First-principles data

| Formula | Space group | System | Theory | Result |
|---|---|---|---|---|
| cubic C (carbon) | Fd-3m, #227 | beryllium at a substitutional site (Be<sub>C</sub>), charge -1, spin 1/2, about C3v symmetry, nucleus: C with 4 C at 1.50 to 1.55 Å, 1.5 Å from the atom with the most spin, mean of 3 alike | PBEsol on HSE06 geometries | ¹³C isotropic hyperfine parameter a<sub>iso</sub> -6.54 MHz; dipolar ¹³C hyperfine coupling constant T (A∥ = a<sub>iso</sub> + 2T) 2.16 MHz; integrated spin magnetization in the atom's Voronoi volume 0.011 electrons |
| 4H-silicon carbide | P6<sub>3</sub>mc, #186 | chlorine–magnesium complex (Cl<sub>C</sub>–Mg<sub>Si</sub>), 4H polytype, charge 0, spin 1/2, on the hexagonal site of C and the quasi-cubic site of Si, about C1 symmetry, nucleus: C with 4 Si at 1.85 to 1.90 Å, 4.36 Å from the atom with the most spin | HSE06 | ¹³C isotropic hyperfine parameter a<sub>iso</sub> 27.4 MHz; dipolar ¹³C hyperfine coupling constant T (A∥ = a<sub>iso</sub> + 2T) 1.07 MHz; integrated spin magnetization in the atom's Voronoi volume 0.013 electrons; l = 0 projected spin population in the atom's PAW sphere 0.004 electrons; p-projected spin magnetization within the atom's PAW sphere 0.005 electrons |